Simulation summary

1. bare alpha-Al2O3 (0001), C atom (bonded to N and 3 C) of intact adsorbed Ta(NtBu)(NEt2)3, adsorbed at a surface density of 0.73 × 10¹⁴ per cm²: r²SCAN+rVV10 (remark: partly dissociated, with a bond stretched by over 18%) bonded C–N distance 1.45 Å, d(C–C) 1.54 Å, height above the topmost non-hydrogen atom of the adsorbate-free surface 3.7 Å
2. a-InZnO (In:Zn = 5:1), Zn atom (bonded to 5 O; 3.37 Å from the defect) at an O vacancy holding one H (charge -1; as H on metal; the missing O was bonded to 4 In; nearest metals In at 1.7 Å, In at 2.4 Å, In at 2.4 Å, In at 2.8 Å and Zn at 3.4 Å): DFT-r2SCAN (remark: not checked against measurements; a learned potential made the glass; metals trap two of the electrons, and in HSE06 such forms are almost never as stable as charge +1; without the cell's charged background, about 0.2 eV higher per unit of positive charge; with the core hole its sign may differ) Zn 1s binding energy shift in the initial-state approximation, relative to the Zn mean in the pristine film -0.44 eV, Zn 1s binding energy shift in the initial-state approximation, relative to the same atom without the defect 0.14 eV
3. monoclinic (P21/c) ZrO2 with Ge on 6.25% of the cation sites and Ti on 6.25% of the cation sites, stress-free, one quasi-random Zr28Ge2Ti2O64 cell: HSE06 on r²SCAN+rVV10 geometries (remark: not checked against measurements; the polar phase is strongly distorted) relative energy (polar Pca2_1 phase = 0) -43.5 meV per formula unit
4. CH2CCH* → CHCCH* + H* on Rh(100): RPBE//rev-vdW-DF2 activation energy from the adsorbed reactant 0.93 eV
5. ligand-exchange intermediate for TaBr5(g) + TiCl4(g) → TaBr4Cl(g) + TiBrCl3(g), singlet state, old and new bonds both present: PBE0-D3(BJ)//ωB97X-D3(BJ) (remark: not checked against measurements) H − H(separated reactants) at 298 K -35.7 kJ mol⁻¹
6. 2×2-reconstructed InN(0001) surface with N adatoms and H coverage, reaction Ga(CH3)3(g) + H* → Ga(CH3)2* + CH4(g) (exchange with a surface group; the molecule's C atom bonds to the surface group's H atom, and the rest of the molecule stays on the surface) at a surface N adatom, 1.30 nm² slab cell: RPBE//r²SCAN+rVV10 (remark: not checked against measurements) Ea from an intermediate 1.75 eV, ΔETS with reactants at infinite separation as reference 0.75 eV, reverse barrier from an intermediate 1.66 eV
7. β-Si3N4(0001) with 6.0 NH2/nm² and 6.0 NH/nm², band of the twist of NH2 bonded to Hf and Si (mixed with the wag of NH2 bonded to Hf and Si; the higher in wavenumber of 2 such; one mode per cell) at the reacting site before the step N-HfCl(NH2)2* + NH3 → N-Hf(NH2)3* + HCl (earlier: HfCl4 binds at N-H and loses Cl as HCl, then NH3 replaces the grafted group's Cl with NH2, releasing HCl (twice)), lateral cell size 1.5 nm²: DFT-PBEsol (remark: not checked against measurements) IR intensity per cell with the field normal to the surface 15 km/mol
8. F diffusing along the (11-24)[1-100] STGB of hcp Ru: DFT-r2SCAN (remark: this method missed its lab check) interstitial F migration energy along [1-100] 1.25 eV, interstitial F migration energy along [22-4-3] 1.26 eV